Q: What does revPBE give for CoNiSi$_2$ (cobalt nickel silicide) [#4] (remark: doubtful: it includes the strain energy of another functional's geometry)?
A: The formation enthalpy is -0.45 eV per atom.

Task: estimate the LDA result for the (11-20) face of Al$_2$AsBi [#160] (6.3-Å-thick slab).
Answer: mean nearest-neighbor separation 2.513 Å, film thickness t from the outermost nuclear positions 5.049 Å and separation of the closest pair of atoms 2.424 Å

Task: estimate the r2SCAN+rVV10 result for the (11-20) surface of MgZrN2 [R-3m] (6.4 Å film).
Answer: VBM depth below vacuum 4.17 eV

Task: estimate the PBE result for Li$_2$TaNbO$_6$ (lithium tantalum niobium oxide) [#146].
Answer: V/N 10.9 A^3/atom

Task: estimate the WC result for a (110) thin film of NiAl intermetallic (thickness ≈ 10 Å, Fe substituted for the outermost Al).
Answer: net spin moment 0.70 μB/atom

Q: What does PBEsol give for MgCdIn$_4$O$_8$ (magnesium cadmium indium oxide) [#216]?
A: The calculated width of the largest electronic gap close to E$_F$ is 1.384 eV and the calculated energy separation between the highest filled and lowest empty states is 1.384 eV.

Task: estimate the LDA result for the (10-10) face of Fe$_2$Ni intermetallic [#164] (13.5-Å-thick slab).
Answer: work function 4.66 eV

Task: estimate the PBEsol result for Cu substituting for Ni (site 6 of 6) in Ti2TaNi6Pt3 [Pmm2] (8.33% Cu).
Answer: near-Fermi-level density of states (DOS, window half-width ≈ 0.4 eV) 0.693 states/eV per atom

Q: What does PBEsol give for ThNiIn [P-62m]?
A: The near-Fermi-level density of states (DOS, window half-width ≈ 0.4 eV) is 0.634 states/eV per atom.

Task: estimate the PBEsol result for LiAuO (lithium gold oxide) [#67].
Answer: cell length a 6.316 Å, lattice constant b 6.600 Å and c-axis lattice parameter 4.158 Å

Task: estimate the PBE+D3(BJ) result for a chromium substitutional on tungsten ($\mathrm{Cr_{W}}$) in TaWS$_4$ (tantalum tungsten sulfide) [#187] (1 out of 4) (remark: doubtful).
Answer: cell length a 3.216 Å, c-axis lattice parameter 11.99 Å, mean dopant-site bond length (CN = 6) 2.346 Å and change in cell volume per atom -1.030 %

Task: estimate the r2SCAN+rVV10 result for a 2D slab of MoSeTe [#8] (2-layer slab) (remark: doubtful).
Answer: m$_e$* 0.54 m_e